We ran rev-vdW-DF2 on Br2 I2 Sn1 (C2/c) (under 1.5 GPa pressure) (remark: doubtful) and found that its directionally averaged hole effective mass (harmonic mean) is 0.617 m₀.
When S1 Sn1 (P2_1/m) (+2% (001) biaxial strain) is calculated with rev-vdW-DF2, the directionally averaged hole effective mass (harmonic mean) is 0.169 m₀, the elastic strain energy is 4.932 meV atom⁻¹ and the average of the two in-plane principal stresses (tension taken as positive) is 1.597 GPa. As measured, unstrained S1 Sn1 (orthorhombic, Pnma) has a hole mass of 0.95 m_e (density-of-states).
We ran SCAN on Bi1 Ge1 Na1 Te3 (P3m1) (-1% [0001] uniaxial strain) and found that its directionally averaged hole effective mass (harmonic mean) is 0.450 m₀.
We ran AM05 on BaPb3S4 (Cmmm) (remark: doubtful) and found that its directionally averaged hole effective mass (harmonic mean) is 0.162 m₀.